With r²SCAN, we obtain for In-substituted wurtzite AlN (33.3% cation-site substitution) ((0001) film under 0% biaxial strain, one quasirandom Al₃₂In₁₆N₄₈ supercell, lowest of the unconstrained polarization-reversal paths found, 48 f.u. reversed) (remark: not checked against measurements) a polarisation switching barrier of 89.2 meV per formula unit. Calculations on Zn-Hf co-doped wurtzite AlN with 8.33% Zn and 8.33% Hf on the cation sites (zero pressure, single Al₄₀Zn₄Hf₄N₄₈ SQS realization, uniform (no nucleation or domain walls) switching through the layered hexagonal structure) with HSE06 on r2SCAN+rVV10 geometries (remark: not checked against measurements) yield a polarisation switching barrier of 183.7 meV per formula unit. With r²SCAN, we obtain for Pca2_1 ZrO₂:Si (6.25% of cation sites) with the dopants placed in successive adjacent cation planes perpendicular to the polar phase's c axis (mechanically free Zr₃₀Si₂O₆₄ cell, single-domain switching by way of Pbcm, oxygen traversing the cation layers) (remark: not checked against measurements) a polarisation switching barrier of 162.8 meV per formula unit, a ΔE(reversed − initial), same dopant site occupancy of 0.0 meV per formula unit and a P_s = ΔP/2 along the c axis of 74.6 μC/cm2. With GGA-PBEsol, we obtain for Sc-substituted wurtzite GaN (33.3% cation-site substitution) (zero pressure, single Ga₃₂Sc₁₆N₄₈ SQS realization, uniform (no nucleation or domain walls) switching through the layered hexagonal structure) (remark: not checked against measurements) a polarisation switching barrier of 181.5 meV per formula unit and a ΔE(reversed − initial), same dopant site occupancy of 0.5 meV per formula unit. With r2SCAN+rVV10, we obtain for Mg-substituted wurtzite ZnO (25% cation-site substitution) (zero external stress, single Zn₃₆Mg₁₂O₄₈ SQS cell, lowest-lying free (unconstrained) switching path found, 48-f.u. cell) (remark: not checked against measurements) a polarisation switching barrier of 61.8 meV per formula unit. Calculations on polar orthorhombic (Pca21) Hf0.5Zr0.5O2 with Ti on 6.25% of the cation sites ((001) film at -2% biaxial strain, one quasi-random Hf15Zr15Ti2O64 cell, lowest unconstrained path found for polarization reversal in 32 formula units) with r²SCAN (remark: not checked against measurements; the path passes a structure below both polar states) yield a polarisation switching barrier of 30.5 meV per formula unit. Calculations on polar orthorhombic (Pca21) ZrO₂ with Te on 3.12% of the cation sites (zero stress, one Zr₃₁TeO₆₄ SQS supercell, coherent switching, oxygen moving across the cation planes, Pbcm pathway) with HSE06 on r2SCAN+rVV10 geometries (remark: not checked against measurements) yield a polarisation switching barrier of 168.5 meV per formula unit. With GGA-PBEsol, we obtain for wurtzite Al0.67Sc0.33N with Y on 8.33% of the cation sites ((0001) film at +2% biaxial strain, one quasi-random Al28Sc16Y4N48 cell, uniform polarization reversal through the layered hexagonal structure) (remark: not checked against measurements) a polarisation switching barrier of 81.8 meV per formula unit and a ΔE(reversed − initial), same dopant site occupancy of 3.2 meV per formula unit. With DFT-LDA, we obtain for Pca2₁ ZrO₂ with 3.12% Mg on cation sites, compensated by vacancies on 1.56% of O sites ((001) thin film, in-plane biaxial strain +2%, one Zr₃₁MgO₆₃ quasirandom supercell, homogeneous ferroelectric switching along the Pbcm path in which O²⁻ penetrates the cation planes) (remark: not checked against measurements) a polarisation switching barrier of 124.6 meV per formula unit, a ΔE(reversed − initial), same dopant site occupancy of 0.0 meV per formula unit and a P_s = ΔP/2 along the c axis of 66.8 μC/cm2. With r2SCAN+rVV10, we obtain for Pca2₁ ZrO₂ with 6.25% Y on cation sites, compensated by vacancies on 1.56% of O sites (ε = +2% (biaxial), (001) film, Zr₃₀Y₂O₆₃ SQS supercell, uniform P reversal, spacer and polar layers trading places) (remark: not checked against measurements; the path passes a structure below both polar states; the band's highest image may be no saddle) a polarisation switching barrier of 14.2 meV per formula unit. Calculations on layered Y-doped Pca2₁ HfO₂, Y on 6.25% of cation sites filling adjacent cation planes ⊥ b in turn, with compensating vacancies on 1.56% of O sites (mechanically free Hf₃₀Y₂O₆₃ cell, single-domain switching by way of Pbcm, oxygen traversing the cation layers) with r²SCAN (remark: not checked against measurements) yield a polarisation switching barrier of 177.7 meV per formula unit, a ΔE(reversed − initial), same dopant site occupancy of -0.1 meV per formula unit and a P_s = ΔP/2 along the c axis of 68.4 μC/cm2. With r2SCAN+rVV10, we obtain for wurtzite GaN with Ca on 25% of the cation sites and Hf on 25% of the cation sites (stress-free, one quasi-random Ga24Ca12Hf12N48 cell, lowest unconstrained path found for polarization reversal in 48 formula units) (remark: not checked against measurements) a polarisation switching barrier of 44.1 meV per formula unit. Calculations on wurtzite AlN with Hf on 4.17% of the cation sites and C on 4.17% of the anion sites (stress-free, one quasi-random Al46Hf2C2N46 cell, lowest unconstrained path found for polarization reversal in 48 formula units) with DFT-LDA (remark: not checked against measurements) yield a polarisation switching barrier of 82.8 meV per formula unit. Calculations on B-substituted wurtzite GaN (12.5% cation-site substitution) (zero external stress, single Ga₄₂B₆N₄₈ SQS cell, lowest-lying free (unconstrained) switching path found, 48-f.u. cell) with HSE06 on r2SCAN+rVV10 geometries (remark: not checked against measurements) yield a polarisation switching barrier of 102.0 meV per formula unit. Calculations on Sn-doped polar orthorhombic (Pca2_1) ZrO₂ with Sn on 6.25% of the cation sites and uncompensated vacancies on 1.56% of the O sites (0 GPa, one Zr₃₀Sn₂O₆₃ quasirandom supercell, spatially uniform +P to −P switching, tetragonal pathway) with r²SCAN (remark: not checked against measurements) yield a polarisation switching barrier of 37.6 meV per formula unit, a ΔE(reversed − initial), same dopant site occupancy of 26.7 meV per formula unit and a P_s = ΔP/2 along the c axis of 44.8 μC/cm2. With r2SCAN+rVV10, we obtain for O-deficient orthorhombic Pca2_1 Hf₀.₂₅Zr₀.₇₅O₂ with uncompensated vacancies on 3.12% of the O sites (zero external stress, single Zr₂₄Hf₈O₆₂ SQS cell, lowest-lying free (unconstrained) switching path found, 32-f.u. cell) (remark: not checked against measurements; its saddle is one of uniform reversal; a path that begins at a vacancy wasn't tried) a polarisation switching barrier of 50.1 meV per formula unit.